Simulation summary

When Zn4Si4Bi6SbP (space group P1) is calculated with PBEsol+U (remark: doubtful: it includes the strain energy of another functional's geometry), the ΔH_mix relative to Zn2Si2Bi3Sb (C2) and Zn2Si2Bi3P (C2) is 7.597 meV/atom.